* an O vacancy near the interface of amorphous Al2O3 on amorphous InGaZnO4, 0.7 Å into the amorphous InGaZnO4 from interface 2, total charge +2, reaction: H in the O vacancy + H on a nearby anion → the vacancy + H2: r²SCAN (remark: one path at one site in one model; may include a change elsewhere in the stack; not checked against measurements) forward reaction barrier 1.04 eV, reverse reaction barrier 0.22 eV, reaction energy ΔE_r (E_FS − E_IS) 0.82 eV
* otherwise H-covered GaN(0001), reaction NH2* + H* → NH3(g) (recombinative desorption) at two neighbouring top atoms (Ga-NH2 and Ga-H), H on three top atoms in four, 1.05 nm² cell: r²SCAN+rVV10 (remark: this method missed its lab check on barriers; the surface rearranged as it relaxed) energy barrier 1.62 eV, activation energy of the reverse reaction starting from the adsorbed products 0.45 eV, overall energy barrier including desorption (largest rise from any state to a later one) 2.86 eV
* elementary step CCHCH(C)O* + * → CCHO* + CHC* on Ir(211): harmonic transition-state theory on optB88-vdW//rev-vdW-DF2 (remark: the same calculation in rev-vdW-DF2 missed its lab check on barriers) 200 °C forward rate constant, log10(k/s⁻¹) 7.6, 300 °C forward rate constant, log10(k/s⁻¹) 8.7, 400 °C forward rate constant, log10(k/s⁻¹) 9.5, log10 of the reverse rate coefficient in s⁻¹ per surface site at 300 °C, for unit coverages of the reacting species -1.5
* Zn at the bcc Mo Σ11 (332)[1-10] symmetric tilt boundary, one solute atom per 0.93 nm²: r²SCAN (remark: not checked against measurements) ΔE_seg,FS from substitutional bulk Mo, minimum-energy site on either fracture surface, negative if bound -1.42 eV
* gas-phase dissociative ionization e⁻ + Hacnac → CH3C(O)CHC(CH3)NH⁺ (rearranged) + CH3 + 2 e⁻, parent molecule: 4-methylamino-3-penten-2-one: CCSD(T)//ωB97X-D3(BJ) 0 K thermochemical limit for the reaction 10.96 eV
* β-Si3N4 (space group P63/m), Al on Si's site, charge -1, no free-carrier scattering, 1e20 defects/cm³, averaged over directions: HSE06 (partly with r²SCAN force constants) + T-matrix and Boltzmann transport (remark: the same calculation in r2SCAN missed its lab check on dopants that give free carriers; the defect's scattering is probably a little low; this method makes the pure crystal's conductivity far too high) κ_lat at 300 K with the defect modeled as a pure force-constant perturbation 160 W/m-K
* amorphous InGaZnO4 (cooled at 270 K/ps), O atom (bonded to 1 In and 3 Zn; 2.71 Å from the defect) at an O vacancy holding one H (charge -1; as H on metal; the missing O was bonded to 1 In, 1 Ga and 2 Zn; nearest metals Zn at 1.8 Å, In at 2.0 Å, Ga at 2.2 Å, Zn at 2.3 Å and In at 3.4 Å): r²SCAN (remark: such values missed their lab check; a learned potential made the glass; it may ionize in a larger cell; metals trap two of the electrons, and in HSE06 such forms are almost never as stable as charge +1; includes a lasting rearrangement of the glass) oxygen-17 quadrupolar coupling C_Q 1.89 MHz, EFG asymmetry parameter η 0.51
* copper dialuminide (space group I4/mcm, #140), S at an interstitial site, under 1 bar each of H2S and H2, if no compound forms: RPBE on rescaled r²SCAN geometries (remark: not checked against measurements) log₁₀ c_eq (dissolved S atoms per host atom, T = 100 °C) -12.5, log₁₀ c_eq (dissolved S atoms per host atom, T = 400 °C) -8.3, log₁₀ c_eq (dissolved S atoms per host atom, T = 800 °C) -6.2
* bare AlN(10-10), C atom (in CH3Ga; bonded to 3 H and Ga) of reacted GaMe3 (split into CH3Ga (on Al and N) and 2 × CH3 (on Al)), coverage 1.08 per nm²: HSE06 ΔSCF on r²SCAN+rVV10 geometries (remark: not checked against measurements; other products may be lower) C 1s core-level shift relative to C bonded to 3 H and Ga in gas-phase GaMe3 -0.07 eV
* Cl⁺ fragment ion production via e⁻ + MnO2Cl → MnO2 + Cl⁺ + 2e⁻ in the gas phase: CCSD(T)//ωB97X-D3(BJ) (remark: not checked against measurements; some of this molecule's thresholds have a large triples correction; a ground state's spin is unsure; spin-contaminated) 0 K thermochemical limit for the reaction 16.33 eV
* Be replacing Al at the 180° (10-10) DW in wurtzite-phase AlN, the zigzag inversion boundary IDB*, charge -1, one defect per 93 Å² of wall: PBEsol on r²SCAN+rVV10 geometries (remark: not checked against measurements; uncorrected for its images' field, which can attract the wall) defect binding energy at the domain wall, where positive values favour binding 0.143 eV, abs(E_domain 1 − E_domain 2) of the defect 0.000 eV
* displacement of one H2O from [Zn(H2O)6]²⁺(aq) by CHO2⁻(aq) to form [Zn(CHO2)(H2O)5]⁺(aq), ligand, in any protonation state: formate: ωB97M-V/C-PCM//B3LYP-D4 with no outer waters (remark: the same calculation in ωB97M-V/SMD missed its lab check) common logarithm of the equilibrium binding constant at 25 °C 10.1